Compound & System & Method & Remark & Result \\
\hline
bare Mo(110) & recoil ejection of Mo from the surface, kick along the outward normal to the Mo atom, which has 10 Mo-Mo bonds to the surface and is outermost, 0.84 nm² cell at 0 K, one trajectory after a recoil of 8.041 eV & r2SCAN molecular dynamics & - & kinetic energy of the Mo along the normal (at 14.4 fs) 7.04 eV; kinetic energy of the Mo along the normal (at 26.79 fs) 5.90 eV; kinetic energy of the Mo along the normal (at 43.26 fs) 4.61 eV; kinetic energy of the Mo along the normal (at 62.05 fs) 3.47 eV; kinetic energy of the Mo along the normal (at 80.08 fs) 2.58 eV; kinetic energy of the Mo along the normal (at 105.96 fs) 1.68 eV \\
amorphous Ga-Zn oxide (Ga:Zn = 2:1) & Ga atom (bonded to 4 O; 3.02 Å from the defect) at an O vacancy (charge 0; the missing O was bonded to 1 Ga and 2 Zn; nearest metals Zn at 1.3 Å, Ga at 1.8 Å, Zn at 2.8 Å, Ga at 3.0 Å and Zn at 3.1 Å) & DFT (r2SCAN) & not checked against measurements; a learned potential made the glass; includes a lasting rearrangement of the glass; with the core hole its sign may differ & initial-state Ga 1s binding-energy shift (relative to its element's mean in the defect-free film) 0.53 eV; initial-state Ga 1s binding-energy shift (relative to the same atom without the defect) 0.21 eV \\
Ge–Si bond cleavage in Ge(SiH₃)₂F-SiH₃ (a cluster model of SiGe) by HF in aqueous solution & 3 further explicit waters, etchant at 1 mol/L, associative path & ωB97M-V/SMD//B3LYP-D4 & this method missed its lab check & Gibbs energy of the reactant complex relative to the separated reactants (25 °C) 24.7 kJ/mol; Gibbs energy of the intermediate relative to the separated reactants (adduct, 25 °C) 39.8 kJ/mol; Gibbs energy of the second transition state relative to the separated reactants (Ge-Si breaks and H transfer, 25 °C) 155.6 kJ/mol; Gibbs energy of the product complex relative to the separated reactants (25 °C) -3.8 kJ/mol \\
the gas-phase reaction GeH2(OH2) → GeH2 + H2O & - & PBE0-D3(BJ) & not checked against measurements & bond dissociation enthalpy at 298 K 54.1 kJ/mol; reaction entropy at 298 K and 1 bar 114 J/(mol K) \\
gaseous ZnH(OtBu) & name: (tert-butoxo)hydridozinc & binary-encounter-Bethe (BEB) theory on Hartree-Fock orbitals with an ωB97M-V threshold & not checked against measurements & total electron-impact ionization cross section at 70 eV 15.0 Å²; total electron-impact ionization cross section at 100 eV 14.9 Å²; total electron-impact ionization cross section at 200 eV 12.3 Å²; total electron-impact ionization cross section at 500 eV 7.61 Å²; total electron-impact ionization cross section at 1000 eV 4.75 Å² \\
Si(100)-(2×1), with one H on each dimer atom versus amorphous SiO2 with 4.1 OH per nm² & initial uptake of (2,4-dimethylpentadienyl)(ethylcyclopentadienyl)ruthenium with no inhibitor, precursor at 10 Pa & transition-state theory on r2SCAN+rVV10 (no better than guessing on published processes) & this method missed its lab check on sticking probabilities; first steps on ideal surfaces, not a film's selectivity; one patch of a glass that a learned potential made; the limits are for a further step that takes 1 s or no time; the slab has a lower form; this approach missed its lab check on selectivity; uptake on SiO2 is rough & lower limit of log10 of the uptake rate on H-terminated Si over that on SiO2 (150 °C) -16.9; upper limit of log10 of the uptake rate on H-terminated Si over that on SiO2 (150 °C) -9.2 \\
substrate-free Hf₀.₅Zr₀.₅O₂ film 5 cation layers thick, cut parallel to the (111) plane of the non-polar Pbcn crystal & indexed on a 4.9 × 5.7 × 5.2 Å cell, Hf and Zr in alternate planes, with 2 H2O taken up on each face per 48 Å² cell & PBEsol on r2SCAN+rVV10 geometries & not checked against measurements & energy relative to the bulk monoclinic (P21/c) phase and free H2O at 0 K 192.0 meV per cation; energy of the crystal that it was cut from relative to the bulk monoclinic (P21/c) phase 146.2 meV per cation \\
CF₄/Ir(111) adsorption system & - & r2SCAN+rVV10//rev-vdW-DF2 & the same calculation in rev-vdW-DF2 missed its lab check & adsorption energy (negative if bound) -0.25 eV; formation energy (against HF(g), CH4(g) and H2(g)) 2.28 eV \\